Ba2ZnHg3Al2Ge2 (C2) was studied in SG4 (remark: doubtful: it includes the strain energy of another functional's geometry), where its mixing energy relative to BaZn₂AlGe and BaHg₂AlGe in the Imm2 structure equals -14.75 meV per atom.